Crystal & Case & Theory & Remark & Result \\
\hline
methylated a-SiO$_2$ slab modeling SiOCH, bearing 2.8 Si-CH$_3$ groups and 1.4 OH groups per nm² & reaction O-H* + HfCpCl3 → O-HfCl3* + CpH (HfCpCl3 = trichloro(cyclopentadienyl)hafnium), slab cell with a surface area of 1.45 nm² & r²SCAN+rVV10 & one patch of a glass that a learned potential made; the slab may have a lower form & length of the new Hf-O bond in the product 1.90 Å \\
amorphous HfO2 with 6.7 OH per nm² & reaction O-H* + Hf(NMe2)4 → O-Hf(NMe2)3* + HNMe2 (first ligand exchange), 1.19 nm² cell & r²SCAN+rVV10 & one patch of a glass that a learned potential made & length of the new Hf-O bond in the product 2.14 Å \\
m-ZrO$_2$($\bar{1}$11) hydroxylated with 4.5 bridging OH nm⁻² & reaction O-H* + Hf(OtBu)4 → O-Hf(OtBu)3* + tBuOH (Hf(OtBu)4 = tetrakis(tert-butoxo)hafnium), slab cell with a surface area of 1.33 nm² & r²SCAN+rVV10 & - & length of the new Hf-O bond in the product 2.06 Å \\
amorphous Al2O3 with 7.2 OH per nm² & reaction Hf(OiPr)4 → Hf(OiPr)3* + OiPr* (Hf(OiPr)4 = tetraisopropoxohafnium), 2.22 nm² cell & r²SCAN+rVV10 & one patch of a glass that a learned potential made; other bonds change too; the slab has a lower form & length of the new Hf-O bond in the product 2.25 Å; length of the new O-Al bond in the product 1.74 Å \\